First-principles data

crystal	case	method	remark	isotropic ¹⁷O hyperfine coupling [MHz]	principal ¹⁷O hyperfine value (smallest in size) [MHz]	principal ¹⁷O hyperfine value (middle in size) [MHz]	principal ¹⁷O hyperfine value (largest in size) [MHz]
a-GaZnO (Ga:Zn = 5:1)	O atom (neighbours Ga at 1.78 Å (which has 3 O), Ga at 1.90 Å (5 O), Ga at 2.00 Å (5 O); 3.18 Å from the defect) at an O vacancy (charge +1; the missing O was bonded to 2 Ga and 1 Zn; nearest metals Ga at 1.9 Å, Ga at 1.9 Å, Zn at 2.6 Å, Ga at 3.1 Å and Ga at 3.3 Å)	LAK on r2SCAN geometries	not checked against measurements; a learned potential made the glass; this form is never the stable one in HSE06	-30.4	-18.2	-18.6	-54.5